Simulation summary

| Formula | Symmetry | System | Functional | Remark | Result | expt. |
|---|---|---|---|---|---|---|
| Ta3Nb4 | I4/mmm | - | PET-OMAD-S (machine-learned potential) | - | lowest optical-branch frequency at the BZ center (negative for an imaginary mode) 37.57 1/cm | - |
| BiSCl | P3m1 | on the lattice of BiSBr | DFT (LDA) | - | lowest optical-branch frequency at the BZ center (negative for an imaginary mode) 107.2 1/cm | - |
| cadmium sulphide (CdS) | R3m, #160 | - | DFT-PBEsol | - | lowest optical-branch frequency at the BZ center (negative for an imaginary mode) 25.77 1/cm | - |
| Co3Al | Fm-3m | - | hybrid DFT (HSE06) | doubtful: the run may have ended in a false, metastable or unconverged electronic or spin state | lowest optical-branch frequency at the BZ center (negative for an imaginary mode) -390.8 1/cm | - |
| In3GaNAs3 | R3m, #160 | - | MACE-MPA-0 (machine-learned potential) | - | lowest optical-branch frequency at the BZ center (negative for an imaginary mode) 32.83 1/cm | - |
| NiCu3Ag2 | P-3m1, #164 | [0001] axis strained uniaxially by -1% | EAM (force field) | - | lowest optical-branch frequency at the BZ center (negative for an imaginary mode) 44.43 1/cm | - |
| LaSc2AlN4 | Pmmm, #47 | in the YSc2AlN4 lattice | hybrid DFT (HSE06) | - | lowest optical-branch frequency at the BZ center (negative for an imaginary mode) -492.0 1/cm | - |
| LaZnAl2Si | I4mm | - | DFT-PBEsol | - | lowest optical-branch frequency at the BZ center (negative for an imaginary mode) 115.6 1/cm; phonon-limited in-plane resistivity ρab at 300 K 24.37 micro-ohm cm; phonon-limited electrical resistivity ρc at 300 K 15.53 micro-ohm cm; electron-phonon coupling parameter 0.456; electronic mean free path ℓ at 300 K 6.653 nm | - |
| ZnTl2 | I4/mcm | - | hybrid DFT (HSE06) | - | lowest optical-branch frequency at the BZ center (negative for an imaginary mode) 36.43 1/cm | - |
| LiSc2TaO6 | R3, #146 | +2.25% (0001) biaxial strain, out-of-plane dimension fixed | DFT-PBEsol | - | lowest optical-branch frequency at the BZ center (negative for an imaginary mode) 141.9 1/cm | - |
| Rb3LuCl6 | R-3, #148 | - | HISS | - | lowest optical-branch frequency at the BZ center (negative for an imaginary mode) 48.47 1/cm | - |
| Mg2Co3As | R-3m, #166 | - | hybrid DFT (HSE06) | doubtful: the run may have ended in a false, metastable or unconverged electronic or spin state | lowest optical-branch frequency at the BZ center (negative for an imaginary mode) -260.3 1/cm | - |
| WPt5 | P-62m, #189 | [1-100] axis strained uniaxially by +2% | DFT-PBEsol | - | lowest optical-branch frequency at the BZ center (negative for an imaginary mode) 76.25 1/cm | - |
| CuGeAsS | R3m, #160 | - | DFT-PBEsol | - | lowest optical-branch frequency at the BZ center (negative for an imaginary mode) 61.70 1/cm; lattice thermal conductivity (κxx + κyy + κzz)/3 at 300 K 17.68 W/(m K); lattice thermal conductivity perpendicular to the c axis at 300 K 18.71 W/(m K); mean κ_lat of the monoisotopic crystal at T = 300 K 18.07 W/(m K) | - |
| ordered Sr2NCl0.5I0.5 | R-3m, #166 | - | PET-OMat-S (machine-learned potential) | - | lowest optical-branch frequency at the BZ center (negative for an imaginary mode) 39.45 1/cm; lattice thermal conductivity (κxx + κyy + κzz)/3 at 300 K 2.314 W/(m K); lattice thermal conductivity perpendicular to the c axis at 300 K 2.962 W/(m K); κL along the c axis at 300 K 1.018 W/(m K); mean κ_lat of the monoisotopic crystal at T = 300 K 2.325 W/(m K) | - |
| Ti2InC | R3m | - | hybrid DFT (HSE06) | - | lowest optical-branch frequency at the BZ center (negative for an imaginary mode) 94.87 1/cm | - |
| Rb4GaBr5 | I4, #79 | in the K4GaBr5 lattice | DFT (r2SCAN) | - | lowest optical-branch frequency at the BZ center (negative for an imaginary mode) 32.56 1/cm | - |
| Ba2Sc2AsP | Imma | - | DFT-PBEsol | - | lowest optical-branch frequency at the BZ center (negative for an imaginary mode) 51.34 1/cm | - |
| ordered Cs0.5Rb0.5H2N | Pm, #6 | +3% (001) biaxial strain, out-of-plane dimension fixed | DFT-PBEsol | - | lowest optical-branch frequency at the BZ center (negative for an imaginary mode) 28.37 1/cm; direction-averaged optical dielectric constant 2.854; zero-frequency electronic refractive index (directional average) 1.689 | - |
| ordered InAl0.75Ga0.25O3 | P-1, #2 | - | DFT (r2SCAN) | - | lowest optical-branch frequency at the BZ center (negative for an imaginary mode) 98.12 1/cm | - |
| lead metaantimonate (PbSb2O6) | C2/m, #12 | - | DFT (r2SCAN) | - | lowest optical-branch frequency at the BZ center (negative for an imaginary mode) 40.30 1/cm; direction-averaged optical dielectric constant 4.234; zero-frequency electronic refractive index (directional average) 2.058 | PbSb2O6 (rosiaite): refractive index 1.92 (at 589 nm, along c) |
| CuScAl4O8 | R3m, #160 | - | DFT-PBEsol | - | lowest optical-branch frequency at the BZ center (negative for an imaginary mode) 82.50 1/cm | - |
| cadmium cyanamide (CdCN2) | I-42d, #122 | - | DFT (r2SCAN) | - | lowest optical-branch frequency at the BZ center (negative for an imaginary mode) 24.89 1/cm; direction-averaged optical dielectric constant 3.297; zero-frequency electronic refractive index (directional average) 1.816; birefringence (ne − no) 0.383 | - |
| RaSrSe2 | R-3m, #166 | - | DFT (r2SCAN) | - | lowest optical-branch frequency at the BZ center (negative for an imaginary mode) 71.25 1/cm | - |
| SnGe4S2Se3 | R3m | - | DFT (r2SCAN) | doubtful: it relaxed to a cell whose proportions differ from the given one's by over 8% | lowest optical-branch frequency at the BZ center (negative for an imaginary mode) 35.56 1/cm | - |
| KNbO2 | R3m, #160 | - | DFT-PBEsol | - | lowest optical-branch frequency at the BZ center (negative for an imaginary mode) 126.3 1/cm; direction-averaged optical dielectric constant 8.177; lattice thermal conductivity (κxx + κyy + κzz)/3 at 300 K 28.24 W/(m K); lattice thermal conductivity perpendicular to the c axis at 300 K 37.59 W/(m K); κL along the c axis at 300 K 9.555 W/(m K); mean κ_lat of the monoisotopic crystal at T = 300 K 28.84 W/(m K) | - |
| Sn6S5Se | C2/m, #12 | in the Pb6S5Se lattice | DFT-PBEsol | - | lowest optical-branch frequency at the BZ center (negative for an imaginary mode) -79.97 1/cm | - |
| Mg5Zn2O7 | I4/mmm, #139 | at a pressure of 10 GPa | DFT-PBEsol | - | lowest optical-branch frequency at the BZ center (negative for an imaginary mode) 103.3 1/cm; lattice thermal conductivity (κxx + κyy + κzz)/3 at 300 K 27.13 W/(m K); lattice thermal conductivity perpendicular to the c axis at 300 K 30.58 W/(m K); mean κ_lat of the monoisotopic crystal at T = 300 K 28.41 W/(m K) | - |
| Sc2HfO | P63/mmc, #194 | - | SevenNet-0 (machine-learned potential) | doubtful: it relaxed to a cell whose proportions differ from the given one's by over 8% | lowest optical-branch frequency at the BZ center (negative for an imaginary mode) -355.3 1/cm | - |
| TiTaCu2 | P-6m2, #187 | - | PET-OMAD-S (machine-learned potential) | - | lowest optical-branch frequency at the BZ center (negative for an imaginary mode) 63.93 1/cm | - |
| BaSn2 | P-3m1 | - | HSE12s | - | lowest optical-branch frequency at the BZ center (negative for an imaginary mode) 85.19 1/cm | - |
| tantalum dioxyfluoride (TaO2F) | Imma, #74 | - | DFT-PBEsol | - | lowest optical-branch frequency at the BZ center (negative for an imaginary mode) 25.30 1/cm; direction-averaged optical dielectric constant 4.330; zero-frequency electronic refractive index (directional average) 2.081 | - |